Calculated properties

| formula | space group | system | theory | result |
|---|---|---|---|---|
| ZrTiN2 | P4/mmm, no. 123 | (110)-oriented surface, 4.5 Å slab | DFT (PBE) | mean NN distance 2.120 Å; distance between the top and bottom atomic planes of the slab 2.259 Å; closest atom–atom distance 2.067 Å |
| geversite (PtSb2) | - | (001)-oriented surface, 12.9 Å slab | DFT (PBEsol) | mean NN distance 2.626 Å; distance between the top and bottom atomic planes of the slab 11.07 Å; closest atom–atom distance 2.608 Å |
| Na2CdCl4 | Pbam, no. 55 | (010)-oriented surface, 17.7 Å slab | DFT (PBEsol) | mean NN distance 2.635 Å; distance between the top and bottom atomic planes of the slab 16.85 Å; closest atom–atom distance 2.518 Å |
| SC16 AlAs | - | (001)-oriented surface, 3.5 Å slab | r2SCAN meta-GGA | mean NN distance 2.390 Å; distance between the top and bottom atomic planes of the slab 2.167 Å; closest atom–atom distance 2.390 Å |
| FeB-type TiSi | - | (010)-oriented surface, 5.5 Å slab | DFT (PBE) | mean NN distance 2.449 Å; distance between the top and bottom atomic planes of the slab 3.895 Å; closest atom–atom distance 2.375 Å |
| Zn2NCl | R3m, no. 160 | ultrathin sheet, 3-layer | PBE+D3(BJ) | mean NN distance 2.051 Å; vertical height h between the lowest and highest atoms 16.44 Å; average interlayer spacing 6.475 Å |
| Cu2PdSn | P21/m, no. 11 | (010)-oriented surface, 4.4 Å slab | r2SCAN meta-GGA | mean NN distance 2.595 Å; distance between the top and bottom atomic planes of the slab 2.606 Å; closest atom–atom distance 2.519 Å |
| 4H hexagonal Ag | - | (0001)-oriented surface, 16.4 Å slab | r2SCAN meta-GGA | mean NN distance 2.896 Å; distance between the top and bottom atomic planes of the slab 14.18 Å; closest atom–atom distance 2.893 Å |
| Pt2SSe3 | Cm, no. 8 | (010)-oriented surface, 3.7 Å slab | DFT (PBEsol) | mean NN distance 2.273 Å; distance between the top and bottom atomic planes of the slab 2.815 Å; closest atom–atom distance 2.212 Å |
| RbAuO | I4/mmm, no. 139 | (110)-oriented surface, 20.9 Å slab | DFT (PBEsol) | mean NN distance 2.283 Å; distance between the top and bottom atomic planes of the slab 18.35 Å; closest atom–atom distance 2.022 Å |
| InAlN2 | P3m1 | (11-20) surface, 9.8 Å film | DFT-LDA | mean NN distance 1.908 Å; distance between the top and bottom atomic planes of the slab 8.603 Å; closest atom–atom distance 1.798 Å |
| WPb2 | P6222, no. 180 | (0001)-oriented surface, 5.1 Å slab | DFT (PBE) | mean NN distance 2.760 Å; distance between the top and bottom atomic planes of the slab 3.421 Å; closest atom–atom distance 2.760 Å |